{"compound": "TiSi", "space_group": "C2/c", "method": "OFR2", "mean atomic volume [Å^3/atom]": 14.6}
{"compound": "La2Y2BiSb", "space_group": "Imma", "method": "HSE", "near-Fermi-level density of states (DOS, window half-width ≈ 0.4 eV) [states/eV per atom]": 0.658, "arithmetic mean of the Voigt and Reuss shear moduli [GPa]": 36.53, "E_VRH [GPa]": 90.60, "highest Γ-point phonon frequency of the simulation cell [cm⁻¹]": 183.9, "mixing enthalpy with respect to P4/nmm LaYBi and P4/nmm LaYSb [meV per atom]": 2.100, "ν_H": 0.240}
{"compound": "Cs₂MgBr₄", "space_group": "I4/mmm", "system": "(100) face, 10.7 Å film", "method": "HSE", "ionization potential (IP) [eV]": 6.13}
{"compound": "AuCu3", "space_group": "I4/mmm", "experimental value": "AuCu3 (phase not stated): formation enthalpy -6.84 kcal/mol (298.15 K)", "method": "PET-MAD-S 1.6 (machine-learned potential)", "formation energy from the elements [eV per atom]": -0.03}
{"compound": "AgCd2GaO4", "space_group": "I-42m", "method": "r²SCAN", "formation energy from the elements [eV per atom]": -1.26}
{"compound": "ScIn₂AlN₄", "space_group": "R3m", "system": "(11-20) face, 4.7 Å film", "method": "r²SCAN", "surface energy σ [J m-2]": 2.34}
{"compound": "zirconium orthogermanate", "space_group": "C2/c", "system": "tin substitutional on zirconium (Sn_{Zr}), 1 in 4", "method": "r²SCAN", "unit-cell edge length a [Å]": 6.877, "b [Å]": 10.63, "cell length c [Å]": 4.862, "average of the 8 shortest interatomic distances from the doping site [Å]": 2.202, "per-atom volume change ΔV/V_0 [%]": -0.237}
{"compound": "Mg₆S₅Se", "space_group": "R3", "method": "HSE", "theoretical density [g/cm³]": 2.298, "mean nearest-neighbor separation [Å]": 2.458, "unit-cell edge length a [Å]": 7.028, "cell length c [Å]": 19.52, "mean separation ⟨d⟩ between magnesium and its 4 closest neighbors [Å]": 2.471}
{"compound": "Mg₂BiSbN₄", "space_group": "Pmn2₁", "method": "r²SCAN", "mean atomic volume [Å^3/atom]": 15.1}
{"compound": "Rh₈Pd", "space_group": "I4/mmm", "method": "GGA-PBEsol", "formation energy from the elements [eV per atom]": 0.03}
{"compound": "cubic Laves phase NbCr₂", "system": "magnesium substitutional on niobium (Mg_{Nb}), 1 in 8", "method": "GGA-PBEsol", "substitution energy [eV]": 0.92}
{"compound": "Mn₂HfWO₈", "space_group": "Cmmm", "system": "(010) face, 7.0 Å film", "method": "HSE", "remark": "not the ground state", "surface energy σ [J m-2]": 0.18}